DFT results

- monoclinic HfO2 in P21/c, Os on Hf's site, net spin 0 μB at charge -2 and 1 μB at charge -3: HISS (remark: a lower electronic state was found; one charge is never the lowest (negative U); from an extrapolated curve; such values missed their lab check) E_rel (q = -3, from the q = -2 geometry) 3.55 eV
- beta-Si3N4 in P63/m, interstitial N, net spin 1 μB at charge -2 and 0 μB at charge -3, in a metastable form at charge -2: HSE06 (remark: one charge is never the lowest (negative U); an unsure charge correction; from an extrapolated curve; such values missed their lab check) E_rel (q = -2, from the q = -3 geometry) 0.88 eV, Huang–Rhys factor in charge state -2, starting from the geometry of charge state -3 15
- low quartz (silica), Ge substitutional on Si, total magnetization (μB): 0 for q = 0, 1 for q = -1: DD-r²SCAN (remark: the same atoms are lower as another defect; from an extrapolated curve; such values missed their lab check) E_rel (q = -1, from the q = 0 geometry) 3.02 eV
- wurtzite gallium nitride in P6_3mc, hexagonal, native N interstitial, total magnetization (μB): 2 for q = +1, 1 for q = 0: HISS (remark: such values missed their lab check) E_rel (q = +1, from the q = 0 geometry) 1.06 eV, Huang–Rhys factor in charge state +1, starting from the geometry of charge state 0 26, effective vibrational quantum ħΩ at charge +1 along the generalized coordinate Q between charge states +1 and 0 37 meV, E_rel (q = 0, from the q = +1 geometry) 0.93 eV, Huang–Rhys factor in charge state 0, starting from the geometry of charge state +1 22, effective vibrational quantum ħΩ at charge 0 along the generalized coordinate Q between charge states +1 and 0 38 meV
- 4H-silicon carbide, Ca substitutional on Si, Si_k site, net magnetic moment 2 μB when the charge is 0 and 1 μB when it is -1: r2SCAN (remark: the spin is unsure; such values missed their lab check) E_rel (q = 0, from the q = -1 geometry) 0.28 eV, Huang–Rhys factor in charge state 0, starting from the geometry of charge state -1 5.3, effective vibrational quantum ħΩ at charge 0 along the generalized coordinate Q between charge states 0 and -1 41 meV, E_rel (q = -1, from the q = 0 geometry) 0.27 eV, Huang–Rhys factor in charge state -1, starting from the geometry of charge state 0 4.9, effective vibrational quantum ħΩ at charge -1 along the generalized coordinate Q between charge states 0 and -1 45 meV